Calculations on a surface O atom (bonded to 2 Al; 1.2 Å below the surface's top heavy atom; one of 4 alike) of clean surface of Al2O3 in the amorphous phase with PBEsol ΔSCF on r2SCAN+rVV10 geometries (remark: one small patch, and a learned potential made the glass) yield a core-level O 1s binding energy (from the vacuum level, calibrated to one measured line) of 535.91 eV and a core-level O 1s binding-energy shift (relative to the substrate's own line) of -0.98 eV.